Computed values

* Na3YBi2S6 in C2/m: HSE06 calculated band gap E$_g$ 2.76 eV
* Nb1 O6 Sr2 Ti1 in P4/mmm: r2SCAN+U single-crystal elastic constant C11 367 GPa, single-crystal elastic constant C12 97.7 GPa, single-crystal elastic constant C13 99.2 GPa, single-crystal elastic constant C33 356 GPa, single-crystal elastic constant C44 92.6 GPa, single-crystal elastic constant C66 92.5 GPa
* RbScTiBr6 in C2/c: r2SCAN+U+rVV10 n-type DOS effective mass 14 m_0, CB effective density of states at room temperature 1.3e+21 per cm³, CB1–CB2 separation within the CBM spin channel 0.00 eV, energy distance to the bottom of the conduction band of opposite spin 0.03 eV, valence-band hole effective mass 23 m_0, hole DOS effective mass 9.2 m_0
* Ba1 Mn1 N2 in Cmce: r2SCAN Bader partial charge averaged over Ba sites 1.44 e, Bader partial charge averaged over Mn sites 1.40 e, Bader partial charge averaged over N sites -1.42 e
* La2NiRuB2N2 in P-4m2: r2SCAN N quadrupolar coupling constant C$_Q$ (absolute value) 0.211 MHz, maximum nitrogen nuclear quadrupole resonance (NQR) frequency 0.192 MHz
* As3 Li5 Sn1 in C2/c: HSE06 calculated band gap E$_g$ 0.00 eV
* B2 Cu1 O6 Pb2 in P2$_1$/c: r2SCAN effective density of states in the valence band at room temperature 2.5e+20 per cm³, splitting between the top valence band and the next same-spin band 0.00 eV, magnitude of the VBM offset between spin channels 0.34 eV
* Au6 Ca1 Mg2 in Immm: r2SCAN mean atomic volume 20.0 A^3/atom
* Hf1 Sc3 Y1 in P$\bar{1}$: r2SCAN DOS(E$_F$) 0.96 per eV per atom
* C$_{24}$H$_{18}$Cl$_4$Mn$_2$N$_{12}$ in P$\bar{1}$: r2SCAN+rVV10 mean-field ordering temperature 7.9 K, Θ$_{CW}$ -9.7 K
* Ir3 Ni1 in I4/mmm: r2SCAN unscreened intraband plasma energy 6.49 eV, minimum unscreened ħω_p over polarizations 4.76 eV, −ε′/ε″ (633 nm) 0.55, solar absorptance of an opaque sample 24 %, luminous transmittance of a 10 nm thick film 8 %, spectral width of the hyperbolic regime 0.00 eV
* Be2 Cu1 Na2 O4 in C2/m: r2SCAN shifted to the HSE06 gap n at 589 nm along the indicatrix axis 24° from the crystallographic c axis 1.62, refractive index at 589 nm for light polarized at 19° to a 1.72, refractive index at 589 nm for light polarized along b 1.81
* Mg3Cu7Si4 in C2/m: r2SCAN mean Bader atomic volume of magnesium 5.9 Å^3, mean Bader atomic volume of copper 15.0 Å^3, mean Bader atomic volume of silicon 18.9 Å^3
* Mn$_3$SnN antiperovskite: r2SCAN unscreened intraband plasma energy 2.70 eV, lowest plasmon energy 15.56 eV, −ε′/ε″ (633 nm) 0.09, solar absorptance of an opaque sample 45 %, luminous transmittance of a 10 nm thick film 29 %, mean imaginary part of the interband dielectric function from 800 to 2500 nm 39
* S12 Si3 Y4 in R3c: r2SCAN number of electrons in occupied 4d states per Y atom 1.7, number of electrons in occupied 3p states per Si atom 2.2, number of electrons in occupied 3p states per S atom 4.7, VBM-referenced center of mass of the occupied S 3p partial DOS -2.41 eV
* Cl6 Ga1 K3 in Cmc2$_1$: r2SCAN+rVV10 nearest-neighbour bond length d(Ga–Cl) 2.17 Å, nearest-neighbour bond length d(K–Cl) 2.95 Å
* La2MgO2Se2 in P-4m2: r2SCAN effective mass of electrons in the (001) plane 0.49 m_0, electron effective mass along the c axis 15 m_0
* Cl5 F1 Rb2 U1 in Cm: r2SCAN+U shifted to the HSE06 gap photon energy at which the direct absorption coefficient reaches 1 μm⁻¹ 5.26 eV, calculated E$_{onset}$ − E$_g$ 1.87 eV, photon energy at which the direct absorption coefficient reaches 10 μm⁻¹ 5.42 eV, coefficient of direct absorption for 589 nm light 0.00 per μm, ideal PCE at 0.5 μm absorber thickness (direct transitions only) 0.4 %
* CaRh2SiP in I4mm: r2SCAN nearest-neighbour bond length d(Rh–P) 2.38 Å, nearest-neighbour bond length d(Rh–Si) 2.38 Å, nearest-neighbour bond length d(Ca–P) 3.08 Å
* La5Ga2P in Pnma: r2SCAN main component V$_{zz}$ of the EFG tensor at Ga 3.05 ×10²¹ V/m², gallium electric field gradient (EFG) asymmetry parameter 0.65, Ga quadrupolar coupling constant C$_Q$ (absolute value) 12.6 MHz, maximum gallium nuclear quadrupole resonance (NQR) frequency 6.74 MHz, main component V$_{zz}$ of the EFG tensor at P 1.65 ×10²¹ V/m², phosphorus electric field gradient (EFG) asymmetry parameter 0.57
* Ti4GeSe8 in R-3m: r2SCAN net magnetization 0.14 μ_B/atom
* cubic antiperovskite PdCu$_3$N: r2SCAN interband contribution to ε$_2$ at 3 eV 16, interband contribution to ε$_2$ at 5 eV 8.3
* Br8 Ga2 Mn1 in C2/m: r2SCAN+U+rVV10 shifted to the HSE06 gap photon energy at which the direct absorption coefficient reaches 1 μm⁻¹ 4.26 eV, calculated E$_{onset}$ − E$_g$ 0.28 eV, photon energy at which the direct absorption coefficient reaches 10 μm⁻¹ 5.06 eV, coefficient of direct absorption for 589 nm light 0.00 per μm, ideal PCE at 0.5 μm absorber thickness (direct transitions only) 0.0 %
* ZrAg2Zn3 in P4/mmm: r2SCAN mean atomic volume 16.4 A^3/atom